Task: estimate the DD-PBE0 on HSE06 geometries result for a Sc-for-Si substitution in zinc-blende SiC (3C polytype, charge 0, spin 1/2, about C3v symmetry, nucleus: Si with 4 C at 1.84 to 1.90 Å, 3.86 Å from the atom with the most spin, mean of 6 alike) (remark: the isotropic part lacks core polarization).
Answer: A$_{iso}$(²⁹Si) 0.88 MHz and ²⁹Si anisotropic hyperfine parameter b (with A∥ = a + 2b) -0.24 MHz

Q: What does r²SCAN ΔSCF give for an In atom (neighbours O at 2.06, 2.07 and 2.10 Å; H at 1.72 Å; nearest metal Ga at 2.89 Å; 1.72 Å from the defect) at interstitial H (charge -1; as H on metal; nearest metals In at 1.7 Å, In at 2.3 Å, Ga at 3.0 Å, In at 3.1 Å and Ga at 3.1 Å) in indium gallium oxide (amorphous, 1 In per 2 Ga) (remark: not checked against measurements; a learned potential made the glass; usually not the lowest form at this charge; without the cell's charged background, about 0.2 eV higher per unit of positive charge)?
A: The In 3d binding energy relative to the average for indium in the defect-free film is 0.16 eV.

Q: What does DD-r²SCAN give for an O monovacancy adjacent to an O monovacancy in ordered Hf$_{0.5}$Zr$_{0.5}$O$_{2}$ [Pc] (on the O site with 2 Hf + 1 Zr neighbours at a mean 2.11 Å and the O site with 2 Hf + 2 Zr neighbours at a mean 2.19 Å, net spin 1 μB at charge -1 and 0 μB at charge -2, in a metastable form at charge -1) (remark: one charge is never the lowest (negative U); such values missed their lab check)?
A: The reorganisation energy λ for q = -1, starting at the q = -2 equilibrium geometry is 0.75 eV, the Huang–Rhys S of the final charge state -1 after a vertical transition at the geometry of charge state -2 is 27, the energy of the effective phonon mode at charge -1, 1D configuration coordinate for the -1/-2 transition is 19 meV, the reorganisation energy λ for q = -2, starting at the q = -1 equilibrium geometry is 0.76 eV, the Huang–Rhys S of the final charge state -2 after a vertical transition at the geometry of charge state -1 is 28 and the energy of the effective phonon mode at charge -2, 1D configuration coordinate for the -1/-2 transition is 19 meV.

Q: What does ωB97M-V/SMD//B3LYP-D4 give for the third intermediate in the aqueous cleavage of the B-N bond of B(NH2)2-NHB(NH2)2 (a cluster model of boron nitride) by HF (3 further explicit waters, etchant at 1 mol/L, associative path; at this point: adduct)?
A: The B-N WBO (bond to leaving group) is 0.62, the intrinsic atomic orbital partial charge on the central boron atom is 0.84 e, the IAO-derived partial atomic charge on the N being displaced is -0.71 e and the B-F Wiberg bond order (new bond) is 0.68.

Task: estimate the rev-vdW-DF2 result for the reaction Al(C2H5)* + H* → Al* + C2H6* on Al/Cu-terminated η2-CuAl(001) (axes b < c < a).
Answer: Al-C separation at the saddle point for the dissociating bond 2.26 Å, transition-state C–H distance for the bond being formed 1.53 Å, imaginary frequency of the transition state (magnitude, rigid slab) 1290 cm⁻¹, Bader charge on the adsorbate in the transition state (net) -0.33 e and ZPE correction to the forward barrier -0.02 eV

Task: estimate the HSE06 result for a H interstitial adjacent to an O monovacancy in baddeleyite-type HfO$_{2}$ (on the O site with 3 Hf neighbours at a mean 2.08 Å, net spin 1 μB at charge +2 and 0 μB at charge +1, in a metastable form at charge +2) (remark: one charge is never the lowest (negative U); the pair isn't bound at some charges; the host also self-traps holes; such energies were too low in their lab check).
Answer: Franck-Condon photoionization energy for hole release from charge +2 1.26 eV

Q: What does r²SCAN with HSE06 band edges give for a Ge-for-Mg substitution in cubic ordered Mg$_{0.125}$Zn$_{0.875}$Se [F$\bar{4}$3m] (an ordered alloy) (remark: a further charge may be stable)?
A: The max. stable charge state q is 2 e and the lowest stable defect charge state is 0.00 e.

Q: What does PBEsol give for the band of the O-H stretch of hydrogen-bonded OH bonded to Hf and Si (one mode per cell) at the reacting site after the step O-HfCl3* + H2 → O-HfHCl2* + HCl (earlier: HfCl4 binds at O-H and loses Cl as HCl) on α-cristobalite SiO2(101) with 4.9 single silanols per nm² (1.6 nm² cell) (remark: not checked against measurements; the product may have lower forms)?
A: The IR intensity per cell with the field normal to the surface is 0.3 km/mol.

Q: What does ωB97X-D3(BJ) give for the product complex of the gas-phase protolysis RhCp(CO)2 + CH3CH2OH → Rh(CH3CH2O)(CO)2 + CpH (singlet)?
A: The S$_{rel}$ (298 K, 1 bar, separated reactants as zero) is -170.4 J/(mol K) and the sum of Hirshfeld charges on the atoms of the first reactant is 0.27 e.

Q: What does r2SCAN give for rhombohedral InGaZnO$_{4}$ (R3m) with P substituting for 11.1% of the Zn (1.4×10²¹ dopants per cm³) (crystal with Ga and Zn in separate layers, periodic array of neutral dopants, at the undoped r2SCAN lattice, site symmetry m, no spin-orbit coupling) (remark: not checked against measurements; the host is distorted throughout the cell; another form is close in energy, and other methods may prefer it; one dopant per cell can't show mixed charge states)?
A: The number of delocalised electrons contributed per dopant is 1.

Q: What does CCSD(T)//ωB97X-D3(BJ) give for the gas-phase ion-pair formation e⁻ + SbMe2(NHtBu) → SbMe2⁻ + NHtBu⁺ (rearranged) + e⁻ (remark: not checked against measurements)?
A: The thermochemical threshold at 0 K is 6.73 eV.

Q: What does HSE06 give for F on Se's site in MgZn3Se4 [P-43m] (an ordered alloy) (remark: the host's gap may be too narrow; this method missed its lab check)?
A: The transition level (+1/-1) above E$_{v}$ is 2.31 eV and the transition level (+1/-1) below E$_{c}$ is 0.33 eV.